Simulation summary

Nb₂Hf₂Ge₃ (C2/m) was studied in LDA (remark: doubtful: it includes the strain energy of another functional's geometry), where its heat of formation equals -0.43 eV per atom.